compound  symmetry  method  result
CaZnGe2  P2_1/m, monoclinic  DFT-r2SCAN  nearest-neighbour Zn–Ge distance 2.43 Å; nearest-neighbour Ca–Ge distance 3.05 Å
NaCo2FeF8  Cmmm, orthorhombic  r2SCAN+U  nearest-neighbour Fe–F distance 1.93 Å; nearest-neighbour Co–F distance 2.01 Å; nearest-neighbour Na–F distance 2.14 Å